First-principles data

In-Al compound InAl5 (P4/mmm), (110) surface, film thickness 10.4 Å; r2SCAN+rVV10; surface energy 0.92 J m⁻²
bct Sn (I4/mmm), (101) surface, 7.7 Å film; PBEsol; surface energy 0.46 J m⁻²; vs observed: Sn (I41/amd): mean surface energy = 0.685 J/m² (solid-vapour, at the melting point)
V-Rh compound V2Rh3 (Immm), (110) surface, film thickness 8.6 Å; vdW-DF3-opt2 (remark: doubtful: it includes the strain energy of another functional's geometry); surface energy 2.48 J m⁻²
Ag-Sn compound Ag3Sn (Imm2), (100) surface, film thickness 7.8 Å; HSE06 (remark: doubtful: it includes the strain energy of another functional's geometry); surface energy 0.68 J m⁻²
Au4Ag4Sn (I4/mmm), (110) surface, 6.3 Å film; PBEsol; surface energy 1.19 J m⁻²
Sr3NiAu (C2/m), (010) surface, 8.2 Å film; r2SCAN; surface energy 0.57 J m⁻²
BeZnS2 (Pmc21), (010) surface, 12.5 Å film; r2SCAN; surface energy 0.60 J m⁻²
yttrium gold copper silicide (Y2AuCuSi2) (P-6m2), (11-20) surface, film thickness 6.3 Å; r2SCAN+SOC (remark: doubtful: it includes the strain energy of another functional's geometry); surface energy 1.64 J m⁻²
IrPtSn4 (P4/mmm), (101) surface, 14.8 Å film; HSE06 (remark: doubtful: it includes the strain energy of another functional's geometry); surface energy 0.74 J m⁻²
Ir2NiCu2Al5 (Amm2), (010) surface, 8.3 Å film; r2SCAN; surface energy 1.50 J m⁻²
manganese gallium silicide (MnGaSi) (I4/mmm), (101) surface, film thickness 8.7 Å; PET-OMat-S (machine-learned potential); surface energy 1.58 J m⁻²
indium gallium sulfide (InGaS2) (P21/m), (010) surface, film thickness 11.0 Å; r2SCAN+D3(BJ)-ATM; surface energy 0.36 J m⁻²